Computed values

PBEsol ΔSCF on r2SCAN+rVV10 geometries predicts that an F atom (bonded to C; one of 6 alike) of intact adsorbed hexafluoroacetylacetone (enol) on hydroxylated hexagonal La2O3(0001) with a surface OH concentration of 10.0 × 10¹⁴ cm⁻² (coverage = 0.83/nm2) (remark: its lab check passed, but had no case like this; one of several forms of this termination; the surface is metastable, as it has a lower form; a bond of the surface opens; a little less sure, as it converged slowly) has a binding energy Eb of the fluorine 1s level with respect to the vacuum level of the surface without adsorbates (calibrated to one measured line) of 691.98 eV. PBEsol ΔSCF on r2SCAN+rVV10 geometries predicts that an F atom (bonded to P; one of 3 alike) of intact adsorbed PF3 on clean Cu(111) (coverage = 1.14/nm2) (remark: its lab check passed, but had no case like this) has a F 1s core-level binding energy relative to EF (calibrated against one experimental peak) of 687.00 eV. HSE06 ΔSCF predicts that an added F atom (bonded to 3 In at 2.30 to 2.35 Å; 3.3 Å into the amorphous In2O3 from the interface) at an O vacancy with added 2 F (charge 0; 5.5 Å into the amorphous In2O3 from the interface) in a stack of a-HfO2/a-In2O3 stack (remark: atoms' shifts narrowly missed their lab check; one small model of the interface; includes a wider rearrangement of the stack) has a F 1s core-level binding energy referenced to the a-In2O3 VBM (calibrated against one experimental line) of 681.26 eV. r2SCAN ΔSCF on r2SCAN+rVV10 geometries gives a surface F atom (bonded to Al of the adsorbate; accepting an H bond from N; 1.5 Å above the adsorbate-free surface's top heavy atom) beside reacted AlEt3 (split into C4H10AlF (with F from the slab, on F) and C2H5 (on Si)) on β-Si3N4(0001):F,NH (6.0 and 6.0 nm⁻²) (coverage = 0.67/nm2) (remark: its lab check passed, but had no case like this; other products may be lower) a binding energy Eb of the fluorine 1s level with respect to the vacuum level of the surface without adsorbates (calibrated to one measured line) of 690.08 eV. HSE06 ΔSCF on r2SCAN+rVV10 geometries gives an F atom (in a molecule with no bond to the surface; bonded to C; one of 3 alike) of intact adsorbed CF3COOH on α-cristobalite SiO2(101) surface with 2.4 OSi(CH3)3 and 2.4 OH groups per nm² (coverage = 0.61/nm2) (remark: its lab check passed, but had no case like this; one of several forms of this termination; at best metastable, as a reacted form is lower) a binding energy Eb of the fluorine 1s level with respect to the vacuum level of the surface without adsorbates (calibrated to one measured line) of 693.50 eV. RPBE ΔSCF on r2SCAN+rVV10 geometries predicts that an F atom (in F2N; bonded to N; one of 2 alike) of reacted NF3 (split into F2N (on Pd) and F (on Pd)) on bare Pd(111) (coverage 0.95 per nm²) (remark: its lab check passed, but had no case like this; other products may be lower) has a F 1s core-level binding energy relative to EF (calibrated against one experimental peak) of 684.81 eV. PBEsol ΔSCF on r2SCAN+rVV10 geometries predicts that an F atom (bonded to W; F-W 1.82 Å) of intact adsorbed WF6 on fluorinated m-HfO2(-111) at a coverage of 18.3 F atoms nm⁻² (coverage = 0.76/nm2) (remark: its lab check passed, but had no case like this; the surface is metastable, as it has a lower form; a bond of the surface opens; less sure, as electrons probably drifted into a level that the hole pulls down) has a binding energy Eb of the fluorine 1s level with respect to the vacuum level of the surface without adsorbates (calibrated to one measured line) of 693.71 eV. r2SCAN ΔSCF on HSE06 geometries gives an added F atom (bonded to 1 Hf at 2.11 Å and 1 Zr at 2.16 Å with an angle of 125°; 0.7 Å into the orthorhombic Hf0.5Zr0.5O2 from the interface) at an O vacancy with added F (charge -1; 0.7 Å into the orthorhombic Hf0.5Zr0.5O2 from the interface) in a stack of orthorhombic Hf0.5Zr0.5O2(100) on amorphous SiO2 (remark: atoms' shifts narrowly missed their lab check; one small model of the interface; the alloy is an ordered stand-in) a core-level F 1s binding energy (from the valence band maximum of orthorhombic Hf0.5Zr0.5O2, calibrated to one measured line) of 682.71 eV. PBEsol ΔSCF on r2SCAN+rVV10 geometries predicts that an F atom (bonded to Ga of the surface; F-surface Ga 1.78 Å) of reacted SF6 (split into F3S (on N), F (on N) and 2 × F (on Ga)) on bare GaN(10-10) surface (coverage = 1.01/nm2) (remark: its lab check passed, but had no case like this; other products may be lower) has a binding energy Eb of the fluorine 1s level with respect to the vacuum level of the surface without adsorbates (calibrated to one measured line) of 688.73 eV. RPBE ΔSCF on r2SCAN+rVV10 geometries gives an F atom (in F3Ti; bonded to Ti; one of 3 alike) of the adsorbed product of the step N-H* + TiF4 → N-TiF3* + HF on TiN(111) slab capped by a complete layer of NH in place of the next N plane (coverage = 1.08/nm2) (remark: its lab check passed, but had no case like this; an idealized termination; the product may have lower forms) a F 1s core-level binding energy relative to EF (calibrated against one experimental peak) of 685.21 eV. HSE06 ΔSCF on HSE06+D3(BJ) geometries gives an added F atom (bonded to 2 Al at 1.77 to 2.04 Å with an angle of 126°; 2.0 Å into the amorphous Al2O3 from the interface) at an O dangling bond (backed by two Al) with F in place of the O (charge 0; 2.0 Å into the amorphous Al2O3 from the interface) in a stack of a-Al2O3-coated MoS2 monolayer (remark: atoms' shifts narrowly missed their lab check; one small model of the interface) a F 1s BE with respect to the VBM of monolayer MoS2 (calibrated to one measured peak) of 684.46 eV. PBEsol ΔSCF on r2SCAN+rVV10 geometries gives an F atom (bonded to Si; one of 2 alike) of intact adsorbed SiF2 on (2×2)-O_hcp/Ru(0001) at θ_O = 0.25 (coverage = 0.99/nm2) (remark: its lab check passed, but had no case like this; a bond of the surface opens) a F 1s core-level binding energy relative to EF (calibrated against one experimental peak) of 685.09 eV. r2SCAN ΔSCF on r2SCAN+rVV10 geometries gives an F atom (bonded to W, and to Al of the surface; one of 3 alike) of intact adsorbed WF6 on clean Al(111) (coverage = 0.91/nm2) (remark: its lab check passed, but had no case like this; partly dissociated, with a bond stretched by over 18%; at best metastable, as a reacted form is lower) a F 1s core-level binding energy relative to EF (calibrated against one experimental peak) of 685.07 eV.